DFT results

Within RPBE ΔSCF on r2SCAN+rVV10 geometries, a surface Ru atom (bonded to 6 Al and 4 Ru, and to 2 Cl of the adsorbate; 0.2 Å above the adsorbate-free surface's top heavy atom) beside reacted MoCl5 (split into Cl4Mo (on Al and Ru) and Cl (on Al and Ru)) on clean (110) surface of RuAl (coverage 1.00 × 10¹⁴ cm⁻²) (remark: its lab check passed, but had no case like this; other products may be lower) is found to have a Ru 3d5/2 core-level shift with respect to the substrate line of 0.10 eV.